With GGA-PBEsol, we obtain for the (100) surface of RbLiCl2 in P4/nmm (9.4 Å film) a valence band maximum below the vacuum level of 6.5 eV.